{"formula": "GaAl5N3P3", "sg": "Cm", "case": "-1% biaxial strain in the (001) plane", "xc": "MACE-MPA-0 (machine-learned potential)", "energy difference ΔE with respect to the unstrained lattice [meV per atom]": 1.417, "average in-plane normal stress (+ tensile, − compressive) [GPa]": -1.510}